DFT results

the reaction Al(C2H5)3F* → Al(C2H5)3* + F* on Al/Ru-terminated RuAl(110)
functional: r2SCAN+rVV10//rev-vdW-DF2
remark: the same calculation in rev-vdW-DF2 missed its lab check; a bond is so stretched that an adsorbate may be little more than its pieces; the slab's lower magnetic state isn't used; the top lies below the separated reactants or products
activation barrier from the adsorbed reactant: 0.31 eV